Calculated properties

The reaction O-H* + GaMe3 → O-GaMe2* + CH4 (first ligand exchange) on hydroxylated beta-Ga2O3 (010) surface with 5.8 terminal and 5.8 bridging OH groups per square nanometre (periodic surface cell, 1.37 nm²) was studied in rev-vdW-DF2//r2SCAN+rVV10 (remark: r2SCAN+rVV10 missed its lab check on barriers), where its activation energy from the adsorbed state equals 0.74 eV, its TS energy vs. separated reactants equals -0.13 eV, its ΔE‡_rev (adsorbed products) equals 1.81 eV and its overall energy barrier including desorption (largest rise from any state to a later one) equals 0.74 eV.

Within HSE06-D3(BJ)//r2SCAN+rVV10, the reaction O-Si(SiCl3)Cl2* + H2O → O-Si(SiCl3)Cl(OH)* + HCl (co-reactant's ligand exchange; following O-H* + Si2Cl6 → O-Si(SiCl3)Cl2* + HCl; the grafted Si is bonded to one O of the surface; SiCl3 = trichlorosilyl) on alpha-cristobalite SiO2 (101) surface, single silanol coverage 4.9 /nm² (periodic surface cell, 1.63 nm²) (remark: r2SCAN+rVV10 missed its lab check on barriers) is found to have an activation energy from the adsorbed state of 0.54 eV, a TS energy vs. separated reactants of -0.05 eV and a ΔE‡_rev (adsorbed products) of 0.59 eV.

Within RPBE//r2SCAN+rVV10, the reaction CH3* + H* → CH4(g) (recombinative desorption) at two top atoms that surface each other across a trough (Ge-CH3 and Ge-H) on otherwise H-passivated Si(110) surface (periodic surface cell, 1.25 nm²) (remark: r2SCAN+rVV10 missed its lab check on barriers; a state with two lone dangling bonds may have a lower, spin-polarized form) is found to have an E_act, measured from the start of the reaction coordinate of 2.21 eV and a ΔE‡_rev (adsorbed products) of 1.36 eV.

Within rev-vdW-DF2//r2SCAN+rVV10, the reaction F* + SiF3* → SiF4 (ligand's removal by a reducing agent's fragment; following SiF4 → SiF3* + F*; the grafted Si is bonded to three Mo of the surface) on clean Mo(110) (periodic surface cell, 1.12 nm²) (remark: not checked against measurements; a higher saddle may lie on the way) is found to have an activation energy Ea of 0.68 eV, a ΔE‡_rev (adsorbed products) of 0.15 eV and an overall energy barrier including desorption (largest rise from any state to a later one) of 1.21 eV.

The reaction NH2* + BuCCH → C6H9* + NH3 (BuCCH = 1-hexyne) on amorphous Si3N4 with 4.3 NH2 and 4.3 NH per nm² (1.16 nm² cell) was studied in rev-vdW-DF2//r2SCAN+rVV10 (remark: r2SCAN+rVV10 missed its lab check on barriers; its edge-sharing tetrahedra may be unusually reactive; one patch of a glass that a learned potential made; the slab has a lower form), where its activation barrier from the adsorbed state equals 1.86 eV and its apparent activation energy relative to the separated reactants equals 1.15 eV.

Within r2SCAN+rVV10, the reaction GaCl3(g) + H* → GaCl2* + HCl(g) (exchange with a surface group; the two bonds swap partners) at a surface Si atom on H-covered Si(001)-2×1 (2.36 nm² cell) (remark: not checked against measurements) is found to have an activation energy from the adsorbed state of 1.19 eV, a TS energy vs. separated reactants of 0.53 eV, a ΔE‡_rev (adsorbed products) of 0.72 eV and an overall energy barrier including desorption (largest rise from any state to a later one) of 1.19 eV.

Within r2SCAN+rVV10, the reaction MeSH → SMe* + H* (by S-H scission; MeSH = methanethiol) on amorphous Al2O3 with 7.2 OH/nm² (simulation cell cross-section 1.11 nm²) (remark: this method missed its lab check on barriers; one patch of a glass that a learned potential made; the slab has a lower form) is found to have an activation barrier from the adsorbed state of 0.79 eV and an apparent activation energy relative to the separated reactants of -0.01 eV.

The reaction CH4(g) → CH3* + H* (dissociative adsorption; CH3 goes to the Ga rest atom and H to the Ga adatom) at an adatom and the nearest rest atom (bare Ga and bare Ga) on clean GaN(0001) surface with gallium adatoms in a (2×2) arrangement (periodic surface cell, 1.05 nm²) was studied in r2SCAN+rVV10 (remark: this method missed its lab check on barriers), where its activation energy from the adsorbed state equals 1.11 eV, its TS energy vs. separated reactants equals 0.90 eV, its reverse barrier equals 1.84 eV and its overall activation energy, largest rise from any state to a later one equals 1.11 eV.

The reaction SiH3* → SiH2* + H* (decomposition of an adsorbed fragment; the group's H moves to a surface Si atom that is two bonds from its site) at two neighbouring top atoms (Si-SiH3 and bare Si) on otherwise H-covered 4H-SiC(0001) (0.98 nm² cell) was studied in rev-vdW-DF2//r2SCAN+rVV10 (remark: r2SCAN+rVV10 missed its lab check on barriers), where its activation energy Ea equals 0.39 eV and its reverse barrier equals 0.45 eV.

The reaction phenol → C6H5O* + H* (by C-H scission) on clean W(110) (simulation cell cross-section 1.13 nm²) was studied in rev-vdW-DF2//r2SCAN+rVV10 (remark: r2SCAN+rVV10 missed its lab check on barriers), where its activation barrier from the adsorbed state equals 0.87 eV and its apparent activation energy relative to the separated reactants equals -1.80 eV.

The etch step HBr(g) → Br (on 1 Ti) + H (on 1 O) (HBr splitting its H-Br bond, starting over Ti and O) on hydroxylated anatase TiO2(001) with 4.7 terminal OH/nm² (1.28 nm^2 surface supercell) was studied in r2SCAN+rVV10 (remark: not checked against measurements), where its activation energy from the adsorbed state equals 0.14 eV, its ETS relative to the separated reactants equals -0.14 eV, its reverse barrier equals 0.40 eV and its overall energy barrier (largest energy rise from any state to any later state) equals 0.14 eV.

Within r2SCAN+rVV10, the reaction O-H* + SiMe3(NMe2) → O-SiMe3* + HNMe2 (SiMe3(NMe2) = (dimethylamino)trimethylsilane) on amorphous MoO3 with 4.1 OH/nm² (model of the native oxide on Mo) (simulation cell cross-section 1.46 nm²) (remark: this method missed its lab check on barriers; a lower, reacted state exists; an electron probably moves on adsorption; from a constrained structure, not a true saddle; one patch of a glass that a learned potential made; the adsorbed molecule is an ion) is found to have an activation barrier from the adsorbed state of 0.30 eV.